## amorphous InGaZnO4 with 6.9 OH per nm², Cl atom (bonded to Ta, and to In of the surface) of intact adsorbed TaCl5, coverage 0.86 per nm²
HSE06 ΔSCF on r²SCAN+rVV10 geometries results
remark: its lab check passed, but had no case like this; one small patch, and a learned potential made the glass; the surface is metastable, as it has a lower form; at best metastable, as a reacted form is lower; a bond of the surface opens
Cl 2p3/2 core-electron binding energy (CEBE) from the adsorbate-free substrate's vacuum level on a scale anchored to one measured line: 203.76 eV

## bare Mo(110) versus AlN(0001), with NH2 on three in four of the top Al atoms and NH3 on the rest, initial uptake of Mo(C6H6)2 with no inhibitor, precursor at 10 Pa
transition-state theory on rev-vdW-DF2//r²SCAN+rVV10 (no better than guessing on published processes) results
remark: this method missed its lab check on sticking probabilities; first steps on ideal surfaces, not a film's selectivity; this approach missed its lab check on selectivity; uptake on AlN is rough; uptake on Mo(110) may be too high
log10 of the ratio of the uptake rate on Mo(110) to that on AlN at 150 °C: 23.7
log10 of the ratio of the uptake rate on Mo(110) to that on AlN at 250 °C: 20.0
log10 of the ratio of the uptake rate on Mo(110) to that on AlN at 350 °C: 17.5

## C2H2* decomposition to 2 CH* over Si-terminated PtSi(011) in the b < a < c axis convention
harmonic transition-state theory on r²SCAN+rVV10//rev-vdW-DF2 results
remark: the same calculation in rev-vdW-DF2 missed its lab check on barriers; the surface itself rearranges
log₁₀ of the forward rate constant k_f (s⁻¹) at 200 °C: -18.1
log₁₀ of the forward rate constant k_f (s⁻¹) at 300 °C: -12.7
log₁₀ of the forward rate constant k_f (s⁻¹) at 400 °C: -8.9
log10 k_b (s⁻¹ per site, unit coverages) at 300 °C: 3.4
base-10 logarithm of the reactive sticking coefficient at 300 °C: -7.4

## gaseous CF3OCHF2, name: difluoromethyl trifluoromethyl ether
B2GP-PLYP-D3(BJ)//ωB97X-D3(BJ) results
remark: not checked against measurements
adiabatic electron affinity for forming the anion as weakly bound fragments: 0.58 eV
vertical electron detachment energy of the weakly bound anionic fragment complex: 5.83 eV